Calculated properties

gaseous Fe(dmbd)(CO)3, name: tricarbonyl(2,3-dimethylbutadiene)iron; ωB97M-V//ωB97X-D3(BJ); Fe 3d share of the extra electron's orbital in the rearranged anion: 62 %; C 2p share of the extra electron's orbital in the rearranged anion: 17 %; C 2s share of the extra electron's orbital in the rearranged anion: 9 %; O 2p share of the extra electron's orbital in the rearranged anion: 5 %; share of the extra electron's orbital in the rearranged anion that lies outside the free atoms' occupied shells: 5 %; root-mean-square radius of the extra electron's orbital in the rearranged anion: 1.5 Å